monoclinic Ga5AlSb4As2 (space group C2, no. 5) by r2SCAN meta-GGA -> average distance from Sb to its 4 nearest neighbors 2.646 Å, average distance from As to its 4 nearest neighbors 2.485 Å